Compound & Symmetry & System & Theory & Result \\
\hline
Sr$_{2}$GaAlSe$_{5}$ & Cmc2$_{1}$ & at 300 kelvin & r2SCAN+rVV10 & upper cut-off frequency enclosing 50% of the integrated spectral thermal conductivity κ(ω) 44 cm^-1; upper cut-off frequency enclosing 90% of the integrated spectral thermal conductivity κ(ω) 131 cm^-1 \\
MgTiTeO$_{6}$ & P$\bar{3}$1c & negative charge carriers (e⁻) & HSE06 + spin-orbit coupling & absolute Seebeck coefficient S(T = 600 K) at doping level N = 1e+18 cm⁻³ -635 uV/K; absolute Seebeck coefficient S(T = 600 K) at doping level N = 1e+19 cm⁻³ -438 uV/K; absolute Seebeck coefficient S(T = 600 K) at doping level N = 1e+20 cm⁻³ -248 uV/K; absolute Seebeck coefficient S(T = 600 K) at doping level N = 1e+21 cm⁻³ -106 uV/K \\